DFT results

Zr3HfO in Pm-3m; r2SCAN+rVV10; density 8.42 g/cc; energy relative to competing phases 38 meV atom⁻¹; cohesion energy 6.71 eV per atom; electronic density of states at the Fermi level N(EF) 0.67 per eV per atom
CaPd2Si2 in I4/mmm; r2SCAN meta-GGA; density 5.91 g/cc; energy relative to competing phases -47 meV atom⁻¹; cohesion energy 4.74 eV per atom; electronic density of states at the Fermi level N(EF) 0.51 per eV per atom
La5CTe4 in I4/m; r2SCAN+rVV10; density 6.48 g/cc; energy relative to competing phases 64 meV atom⁻¹; cohesion energy 5.37 eV per atom; electronic density of states at the Fermi level N(EF) 0.59 per eV per atom
SmKTe2 in R-3m; r2SCAN+rVV10; density 5.12 g/cc; energy relative to competing phases -146 meV atom⁻¹